Computed values

At the DFT-r2SCAN level, a Ga atom (with a share of the trapped electrons; neighbours O at 1.90, 1.91 and 1.93 Å; nearest metal Zn at 2.38 Å; 2.76 Å from the defect) at interstitial H (charge -1; as a hydroxyl; nearest metals Zn at 2.5 Å, Ga at 2.7 Å, Ga at 2.8 Å, Zn at 2.8 Å and In at 2.9 Å) in a-InGaZnO<sub>4</sub> cooled at a rate of 3 × 10¹² K/s (remark: not checked against measurements; a learned potential made the glass; metals trap two of the electrons, and in HSE06 such forms are almost never as stable as charge +1; without the cell's charged background, about 0.2 eV higher per unit of positive charge; with the core hole its sign may differ) shows an initial-state Ga 1s binding-energy shift (relative to its element's mean in the defect-free film) of -0.15 eV and an initial-state Ga 1s binding-energy shift (relative to the same atom without the defect) of 0.18 eV.